Simulation summary

## CaMgF4 in C2/c
r²SCAN results
G: 43 GPa
elastic modulus: 111 GPa

## W2As3 (tungsten arsenide) in C2/m
r²SCAN results
G: 85 GPa
elastic modulus: 214 GPa

## AgIn3Sb2Te2 in P-4m2
r²SCAN+rVV10 results
G: 17 GPa
elastic modulus: 46 GPa

## thortveitite-type In2Si2O7
HSE results
formation energy per atom: -2.35 eV/atom

## BaTa2O6 (barium tantalum oxide) in P-31m
HSE results
total magnetic moment per atom: 0.00 μ_B/atom

## SnSb4Te in P2/m
r²SCAN+rVV10 results
G: 23 GPa
elastic modulus: 60.9 GPa

## YNi2P2 (yttrium nickel phosphide) in I4/mmm
r²SCAN results
total magnetic moment per atom: 0.00 μ_B/atom

## Ge2MoO6 in C2/c
G₀W₀@HSE06 results
smallest direct QP gap between same-spin bands from one-shot GW on HSE06: 2.67 eV
splitting between majority- and minority-spin conduction band edges in HSE06-based G0W0: 0.71 eV
QP energy gap E_g from HSE06-based G0W0: 2.66 eV
splitting between majority- and minority-spin valence band edges in HSE06-based G0W0: 2.71 eV